{"compound": "anion-doped polar o-HfO2 with 3.12% of the anion sites occupied by N and 1.56% of the O sites vacant as charge compensation", "system": "0% biaxially strained (001) film, modeled with a cell of Hf32O61N2", "method": "r2SCAN+rVV10", "density [g/cm³]": 10.493, "effective polar phonon frequency [cm-1]": 314}
{"compound": "YAG (Y3Al5O12)", "system": "K(Y), atoms exchanged with reservoirs of the pure elements", "method": "rev-vdW-DF2 with HSE06 band edges", "remark": "not checked against measurements", "formation energy with Fermi level in mid gap [eV]": 7.10, "most stable charge with Fermi level in mid gap [e]": -2}